Computed values

Calculations on Cl loss from MoO$_{2}$Cl$_{2}$* to give MoO$_{2}$Cl* and Cl* on the Si-terminated (112) facet of tetragonal-phase MoSi$_{2}$ already covered by 4.8 Cl adatoms per nm² (1.24 nm² cell) with rev-vdW-DF2 (remark: the surface itself rearranges; the layer rearranges into a higher form than its reference, and a lower one may exist) yield a Mo–Cl distance in the transition state, breaking bond of 3.26 angstrom, a TS imaginary mode frequency with a frozen slab (absolute value) of 54 cm⁻¹, a transition-state net Bader charge of the adsorbate of -2.73 e and a ZPE correction to the forward barrier of -0.01 eV.

With r²SCAN+rVV10, we obtain for an orthorhombic (Pca2_1) HfO$_{2}$(001) ferroelectric capacitor with W(110) electrodes at zero bias (8 cation planes thick, bcc W strained to fit the film, abrupt single-domain model, polarization counted from cubic fluorite) (remark: not checked against measurements) a min. principal electrode strain for lattice matching to the film (tensile > 0) of -0.1 % and a max. principal electrode strain for lattice matching to the film (tensile > 0) of 1.7 %.